{"formula": "Pd2CuAl3", "sg": "P-3m1", "xc": "DFT (PBEsol)", "bulk modulus [GPa]": 159}
{"formula": "SnBiAgS₄", "sg": "Imma, No. 74", "xc": "DFT (PBEsol)", "bulk modulus [GPa]": 63}
{"formula": "InTlK₂Cl₈", "sg": "I4̄, No. 82", "xc": "PET-MAD-S 1.6 (machine-learned potential)", "bulk modulus [GPa]": 14}
{"formula": "CuAgSn", "sg": "P4/nmm", "xc": "DFT (PBEsol)", "bulk modulus [GPa]": 85}
{"formula": "HgMg₃S₄", "sg": "P4̄3m, No. 215", "xc": "PBEsol+D3(BJ)", "bulk modulus [GPa]": 62}
{"formula": "Sc₄MgC₂S", "sg": "P6̄m2, No. 187", "xc": "PET-OMat-S (machine-learned potential)", "bulk modulus [GPa]": 72}
{"formula": "SrBa₃H₄N₄", "sg": "Imm2, No. 44", "xc": "DFT (PBEsol)", "bulk modulus [GPa]": 42}
{"formula": "Mo₇Al", "sg": "P4/mmm, No. 123", "xc": "PET-OMat-S (machine-learned potential)", "bulk modulus [GPa]": 218}
{"formula": "LaSbO3", "sg": "R3m", "xc": "DFT (PBEsol)", "bulk modulus [GPa]": 51}
{"formula": "Ti3Mo2WGe2Si", "sg": "Amm2", "xc": "MACE-MPA-0 (machine-learned potential)", "bulk modulus [GPa]": 191}
{"formula": "Ga₂In₃N₄As", "sg": "R3m, No. 160", "xc": "PET-OMAD-S (machine-learned potential)", "bulk modulus [GPa]": 115}
{"formula": "Pb₂CaBr₂Cl₄", "sg": "Cm, No. 8", "xc": "vdW-DF-C09", "bulk modulus [GPa]": 28}
{"formula": "HfTa2AlC4", "sg": "Pmmm", "xc": "PET-OMAD-S (machine-learned potential)", "bulk modulus [GPa]": 274}
{"formula": "TaLi₃S₃Te", "sg": "R3m, No. 160", "xc": "DFT-LDA", "bulk modulus [GPa]": 11}
{"formula": "RhNaK₂H₆", "sg": "P3̄m1, No. 164", "xc": "MACE-MPA-0 (machine-learned potential)", "bulk modulus [GPa]": 14}
{"formula": "NbMo", "sg": "Imma", "xc": "DFT (PBEsol)", "bulk modulus [GPa]": 231}
{"formula": "Co2NbSi3", "sg": "P-4m2", "xc": "HSE06 hybrid DFT", "bulk modulus [GPa]": 198}
{"formula": "In2Bi2Se5", "sg": "P-3m1", "xc": "DFT-LDA", "bulk modulus [GPa]": 53}
{"formula": "ZnMg₃N", "sg": "Pm3̄m, No. 221", "xc": "DFT (PBEsol)", "bulk modulus [GPa]": 75}
{"formula": "YCo2P2", "sg": "I4/mmm", "xc": "HSE06 hybrid DFT", "bulk modulus [GPa]": 166}
{"formula": "La5Al", "sg": "Cmmm", "xc": "DFT (PBEsol)", "bulk modulus [GPa]": 29}
{"formula": "RhNiScSi₂", "sg": "I4̄m2, No. 119", "xc": "SevenNet-l3i5 (machine-learned potential)", "bulk modulus [GPa]": 154}
{"formula": "VZrHfN₃", "sg": "P6₃mc, No. 186", "xc": "PET-OMat-S (machine-learned potential)", "bulk modulus [GPa]": 266}
{"formula": "RhZr₂Mg", "sg": "P4mm, No. 99", "xc": "DFT (PBEsol)", "bulk modulus [GPa]": 99}
{"formula": "Ga₂Ir₃Sr", "sg": "P6/mmm, No. 191", "xc": "DFT (PBEsol)", "bulk modulus [GPa]": 168}
{"formula": "Cu₂STe", "sg": "R3m, No. 160", "xc": "PET-MAD-S 1.6 (machine-learned potential)", "bulk modulus [GPa]": 74}
{"formula": "Ca4Au4AsP3", "sg": "Imm2", "xc": "DFT (PBEsol)", "bulk modulus [GPa]": 76}
{"formula": "CoMn₃", "sg": "Pm3̄m, No. 221", "xc": "DFT-LDA", "remark": "doubtful", "bulk modulus [GPa]": 333}
{"formula": "Cd₂Mg₂Se₃Te", "sg": "Cm, No. 8", "xc": "DFT (PBEsol)", "bulk modulus [GPa]": 56}
{"formula": "Al₃Ag", "sg": "Cmcm, No. 63", "xc": "DFT (PBEsol)", "bulk modulus [GPa]": 92}
{"formula": "Mg₂Pt₄Y₃Ca", "sg": "C2, No. 5", "xc": "PET-OMAD-S (machine-learned potential)", "bulk modulus [GPa]": 94}
{"formula": "Hf₂B₃C", "sg": "Imm2, No. 44", "xc": "PET-OMAD-S (machine-learned potential)", "bulk modulus [GPa]": 244}